Computed values

* K₂CoMnS₄ [P2/m]: r²SCAN magnetic moment 0.0 μB/atom
* LiVTc₂O₆ [P1]: r²SCAN+U magnetic moment 0.0 μB/atom